DFT results

Compound; Symmetry; System; Method; Volume [Å³ per atom]
B2PSb; R3m; uniaxial strain ∥ [11-20]: -1%; DFT-r2SCAN; 14.7
MgGaN; P4/nmm; -; r2SCAN+D4; 12.4
WAg2Cu; Pmmm; -; optB88-vdW; 15.8
TaNb3As2P2; Cm; (001)-plane biaxial strain: -3.6%; MACE-MPA-0 (machine-learned potential); 15.8
MgCdCu4O6; Pmm2; -; DFT-PBEsol; 10.7
AuCu3O2; P2; -; N12; 13.9
CdHgZn2Te4; I-4; -; DFT-r2SCAN; 31.7
BaNiZnF6; P312; -; DFT-r2SCAN; 15.3
HfIrAl; F-43m; -; LAK; 19.7
Al2NP; P3m1; at 1.5 GPa; mBEEF; 14.7
Sb4Se3; R-3m; +2% uniaxial strain along [1-100]; rVV10; 29.8
NbSe2IBr; P-1; -; rVV10; 28.6